Computed values

HSE06 ΔSCF on r2SCAN+rVV10 geometries predicts that a C atom (in a molecule with no bond to the surface; bonded to 3 H and N; one of 10 alike) of intact adsorbed Ta(NMe2)5 on amorphous SiO2 surface at a coverage of 4.1 OH per nm² (θ = 0.69 nm⁻²) (remark: its lab check passed, but had no case like this; one small patch, and a learned potential made the glass; the surface is metastable, as it has a lower form; at best metastable, as a reacted form is lower) has a C 1s BE (vs. E_vac of the adsorbate-free surface, one-point calibration to experiment) of 290.56 eV. RPBE ΔSCF on r2SCAN+rVV10 geometries predicts that a C atom (in CH3; bonded to 3 H, and to 3 Ru of the surface) of reacted Pt(MeCp)Me3 (split into C2H6Pt (on Ru), C6H7 (on Ru) and CH3 (on Ru)) on pristine Ru(0001) (θ = 0.99 nm⁻²) (remark: its lab check passed, but had no case like this; other products may be lower) has a C 1s core-level binding energy (CLBE, Fermi-level reference, aligned to one measured peak) of 284.27 eV. HSE06 ΔSCF on r2SCAN+rVV10 geometries predicts that a C atom (bonded to 2 O and C, and to O of the surface) of intact adsorbed acetic acid on clean monoclinic HfO2(-111) surface (θ = 0.76 nm⁻²) (remark: its lab check passed, but had no case like this; at best metastable, as a reacted form is lower) has a C 1s BE (vs. E_vac of the adsorbate-free surface, one-point calibration to experiment) of 294.58 eV.